DFT results

HSE06-D3(BJ)//r2SCAN+rVV10 with a ωB97M-V cluster correction predicts that the reaction O-Ge(OEt)3* + H2O → O-Ge(OH)(OEt)2* + EtOH (co-reactant's ligand exchange; following O-H* + Ge(OEt)4 → O-Ge(OEt)3* + EtOH; the grafted Ge is bonded to one O of the surface) on α-cristobalite SiO₂(101) with a single-silanol surface concentration of 4.9 × 10¹⁴ cm⁻² (in-plane supercell area of 1.63 nm²) (remark: not checked against measurements) has a reactant adsorption energy (negative if bound) of -0.74 eV, an E(separated products) − E(separated reactants) of 0.36 eV, a ΔE_rxn from separated reactants to products still adsorbed on the surface of -0.50 eV and a desorption energy E_des of the gaseous product of 0.85 eV. HSE06-D3(BJ)//r2SCAN+rVV10 gives the etch step (*Si)2(*SiI)SiI + Cl(g) → (*Si)2SiICl + *SiI• (Cl• breaking the Si-Si dimer bond) on Si(100)-(2×1):I with one I on each dimer atom (surface area of 1.18 nm² per cell) (remark: not checked against measurements; includes the strain of a crowded layer; without the halogen atom's spin-orbit coupling) an adsorption energy before reaction (negative if bound) of -0.83 eV. rev-vdW-DF2//r2SCAN+rVV10 gives the etch step (*Ge)(*GeF)2GeF + HF(g) → (*GeF)2GeF2 + *GeH (HF breaking the Ge-Ge back bond) on Ge(110) surface with each topmost Ge atom bonded to one F atom (simulation cell of 1.36 nm²) (remark: not checked against measurements) a reactant adsorption energy (negative if bound) of -0.30 eV and a product energy minus the sum of the isolated reactant energies of -0.03 eV. r2SCAN+rVV10 predicts that the etch step (*N)2(*NH)Si(OH) + H2O(g) → (*N)(*NH)Si(OH)2 + *NH (H2O breaking the Si-N back bond (to *N), with a neighbouring group of the surface as the proton's relay) on (0001) face of beta-Si₃N₄ carrying 6.0 OH and 6.0 NH groups per square nanometer (simulation cell of 1.50 nm²) (remark: not checked against measurements; the surface is metastable, as it has a lower form) has a reactant adsorption energy (negative if bound) of -0.64 eV, a product energy minus the sum of the isolated reactant energies of 0.65 eV and a ΔE_rxn (separated reactants → product, best site found) of -0.04 eV.